DFT results

We ran r²SCAN+D4 on AuBe5-type ZrNi5 and found that its local spin moment on Zr is 0.11 Bohr magnetons and its local spin moment on Ni is 0.69 Bohr magnetons.
When Zr2Co (#140) is calculated with r²SCAN+D4, the local spin moment on Zr is 0.00 Bohr magnetons and the local spin moment on Co is 0.84 Bohr magnetons.